Simulation summary

According to r²SCAN+rVV10, SiH2I2 adsorbed on a full inhibitor layer of butanethiol (bound by BuSH → C4H9S* + ½ H2; 6.1 per nm²), less one molecule per cell, on pristine Cu(111) (1.48 nm² supercell) has a shortest distance from the molecule's I to the surface's Cu of 3.66 Å, a height of the precursor's Si above the undisturbed layer's top heavy atom of -1.3 Å and a net Bader charge of the adsorbed molecule of -0.01 e.